{"formula": "Pd2AsTe", "sg": "P21/c, No. 14", "xc": "r2SCAN meta-GGA", "calculated band-gap energy [eV]": 0.00}